DFT results

4H-SiC (P63mc) with a substitutional Pb concentration of 1.3×10²¹/cm³ (2.78% of C lattice sites) (periodic array of neutral dopants, hexagonal site next to 4 Si, undoped r2SCAN lattice, site symmetry 3m) was studied in r²SCAN (remark: not checked against measurements; another form is close in energy, and other methods may prefer it), where its average distance from Pb to its nearest neighbors equals 2.291 angstrom, its shortest Pb nearest-neighbor distance equals 2.287 angstrom, its max. Pb NN distance equals 2.302 angstrom, its Pb off-center displacement equals 0.03 angstrom, its mean radius R<sub>1</sub> of the replaced atom's first coordination shell in the dopant-free host equals 1.886 angstrom and its mean Δa/a<sub>0</sub> (free cell) equals 1.156 %.
Interstitial Na at the antiphase boundary on (110) in GaAs (space group F-43m) (after sliding sideways from the ideal structure, charge +1, relative to its lowest site in the bulk) was studied in PBEsol on rescaled r2SCAN geometries (VASP) (remark: not checked against measurements), where its E<sub>site</sub> at d = 1.0 Å from the fault center (neighbors: 5 Ga, 5 As) equals -0.010 eV and its E<sub>site</sub> at d = 3.0 Å from the fault center (neighbors: 4 Ga, 6 As) equals -0.084 eV.
Within r²SCAN, one additional C atom incorporated in an amorphous Ir<sub>45</sub>Ta<sub>55</sub> matrix (one supercell, rate-limiting saddle of the lowest-barrier percolating path, Ir at 1.99 Å and Ta at 2.06 and 2.12 Å nearby, without ZPE) (remark: not checked against measurements; for H in metallic glasses such barriers are mostly above the measured ones; a learned potential made the glass) is found to have an activation energy for permeation per atom, referenced to carbon in diamond of 1.40 eV and a diffusivity activation energy (E<sub>a</sub>) of 3.02 eV.
the transition state for diffusion of B into the W(100) surface (1.2 B atoms/nm², between its most stable site up to 2.15 Å deep and that 2.15 to 4.3 Å deep) was studied in rev-vdW-DF2, where its frozen-host vibration frequency of the boron atom for the softer of its two modes transverse to the path equals 772 cm^-1 and its wavenumber ν̃ of the higher of two localised B modes across the path in a static lattice equals 801 cm^-1.
Within RPBE on r2SCAN geometries, Fe<sub>i</sub> migration in vanadium aluminum carbide (V<sub>2</sub>AlC) (space group P6<sub>3</sub>/mmc, hexagonal) (remark: not checked against measurements) is found to have a migration energy in the (001) plane of 0.24 eV, an upper bound on the migration barrier for three-dimensional diffusion of 4.26 eV and a formation energy of the highest transition state for Fe migration, referenced to bulk Fe of 3.05 eV.
Within r2SCAN with a full core hole, an O atom (neighbours Zn at 1.92 Å (which has 4 O), Zn at 1.99 Å (4 O), Zn at 2.06 Å (4 O), In at 2.28 Å (6 O)) in amorphous In-Zn-O with In:Zn = 1:2 (defect-free, melt-quenched sample 5, broadened by 1 eV, energy scale aligned to the experimental peak of ZnO) (remark: such values missed their lab check; a learned potential made the glass) is found to have an O K-edge absorption onset at a cross section of 0.25 Mb of 531.89 eV, a centre of gravity of the oxygen K-edge X-ray absorption spectrum over 528–548 eV of 538.33 eV, a X-ray absorption peak energy E<sub>p</sub> (O K edge, 1st of 3 peaks) of 534.5 eV, a hν at the 2nd of 3 O K-edge absorption maxima of 538.3 eV and an O K-edge photoabsorption peak location (no. 3 of 3) of 545.5 eV.
Within r2SCAN on HSE06 geometries, substitutional titanium on the aluminum site paired with substitutional zinc on the aluminum site in aluminum nitride (AlN) (charge +1, spin 1/2, about Cs symmetry, nucleus: Ti with 4 N at 1.89 to 1.93 Å, part of the defect, 4.95 Å from the atom with the most spin) is found to have a spin-up minus spin-down electron count in the atom's Voronoi cell of 0.002 electrons.
An In atom (bonded to 6 O at 2.13 to 2.25 Å) in amorphous In-Ga-Zn-O (In:Ga:Zn = 2:1:2) (sample 7, generated by quenching, no defect introduced) was studied in LAK on r2SCAN geometries (remark: such values missed their lab check, which had only other elements; a learned potential made the glass), where its ¹¹⁵In quadrupolar coupling constant C_Q equals 144 MHz.
The reaction H2S(g) → SH* + H* (dissociative adsorption; SH goes to the In atom and H to the Sb atom) at two bonded surface atoms (bare In and bare Sb) on clean InSb (110) (1.80 nm² supercell) was studied in transition-state theory on ωB97M-V//r2SCAN+rVV10 (remark: r2SCAN+rVV10 missed its lab check on barriers), where its log10 of the rate in s⁻¹ per unoccupied site for gas-phase reactant at 1 Torr crossing the barrier at 300 °C equals -2.9, its log10 of the rate in s⁻¹ per unoccupied site for gas-phase reactant at 1 Torr crossing the barrier at 400 °C equals -2.0, its log10 of the rate in s⁻¹ per unoccupied site for gas-phase reactant at 1 Torr crossing the barrier at 500 °C equals -1.4, its common logarithm of the rate constant in s⁻¹ for the adsorbed reactant to cross the barrier at 300 °C equals 2.0, its common logarithm of the rate constant in s⁻¹ for the adsorbed reactant to cross the barrier at 400 °C equals 3.6 and its common logarithm of the rate constant in s⁻¹ for the adsorbed reactant to cross the barrier at 500 °C equals 4.8.
A loss peak (mostly the Si-H stretch of SiH bonded to three C) in the infrared difference spectrum (after less before, reacting groups only, field normal to the surface, 20 cm-1 line width) of the step Si-H* + Hf(NMe2)4 → Si-Hf(NMe2)3* + HNMe2 on 4H-SiC(0001), with one H on each top Si atom (1.0 nm² cell) was studied in r2SCAN+rVV10 (remark: not checked against measurements; the product may have lower forms), where its infrared (IR) absorption intensity lost per simulation cell, as for one line of the same height equals 82 km/mol.
Within PBEsol ΔSCF on r2SCAN geometries, Cd on In's site next to Se on P's site in zinc-blende InP (space group F-43m) (charge 0, atom: In with 3 P at 2.54 Å and 1 Se at 2.68 Å, 2.7 Å from the defect) (remark: such values missed their lab check, which had only other elements; one k-point can split like atoms by about 0.3 eV) is found to have an In 3d core-level shift (CLS) referenced to the ideal bulk crystal of 0.24 eV.
C diffusion along the coincidence interface of Cu(111) with Ru(0001) (matched at 13:12 surface cells, rotated by 16.1°, Ru strained by -2.7% and -2.7%) was studied in PBEsol (remark: the same calculation in r2SCAN missed its lab check; an idealized interface; metastable, as the host can rebuild around the defect), where its relative stability of substitutional C (energy above the lowest-energy C state there) equals 1.05 eV.